DFT results

PBEsol run on volume diffusion of cobalt in iridium (remark: the same calculation in r2SCAN missed its lab check) finished: E_m of the Co–vacancy complex on Ir sites = 2.45 eV